[r2SCAN meta-GGA] Al, (111) film, about 12 Å thick, with In for the outermost Al: computed bandgap = 0.00 eV
[r2SCAN meta-GGA] TaMoN [P4/nmm]: computed bandgap = 0.00 eV